When a carbon-on-nitrogen substitution in SrCa2ZnN [Pmmm] (1 in every 6 substituted) is calculated with PBEsol, the substitution energy is 3.4 eV.